Within rev-vdW-DF2, Si(CH₃)₃(OC(CH₃)(CHC(CH₃)(O))) on Ir(111) (remark: this method missed its lab check on binding energies) is found to have a harmonic Gibbs free energy of adsorption at 10 Pa and 200 °C of -0.55 eV, a harmonic Gibbs free energy of adsorption at 10 Pa and 300 °C of -0.20 eV and a harmonic Gibbs free energy of adsorption at 10 Pa and 400 °C of 0.14 eV.
Within RPBE//rev-vdW-DF2, AlCpCl2 adsorbed on Al-terminated RuAl(100) (remark: the same calculation in rev-vdW-DF2 missed its lab check on binding energies) is found to have a harmonic Gibbs free energy of adsorption at 10 Pa and 200 °C of 0.13 eV, a harmonic Gibbs free energy of adsorption at 10 Pa and 300 °C of 0.41 eV and a harmonic Gibbs free energy of adsorption at 10 Pa and 400 °C of 0.69 eV.
cyclo[CH₂CH₂CH₂CHCH] on the (111) face of C54 TiSi₂, Si-terminated was studied in r2SCAN+rVV10//rev-vdW-DF2 (remark: the same calculation in rev-vdW-DF2 missed its lab check on binding energies), where its harmonic Gibbs free energy of adsorption at 10 Pa and 200 °C equals 0.50 eV, its harmonic Gibbs free energy of adsorption at 10 Pa and 300 °C equals 0.78 eV and its harmonic Gibbs free energy of adsorption at 10 Pa and 400 °C equals 1.06 eV.
Within optB88-vdW//rev-vdW-DF2, RhCl(CO)₂ on Rh(111) (remark: the same calculation in rev-vdW-DF2 missed its lab check on binding energies) is found to have a harmonic Gibbs free energy of adsorption at 10 Pa and 200 °C of -2.13 eV, a harmonic Gibbs free energy of adsorption at 10 Pa and 300 °C of -1.84 eV and a harmonic Gibbs free energy of adsorption at 10 Pa and 400 °C of -1.56 eV.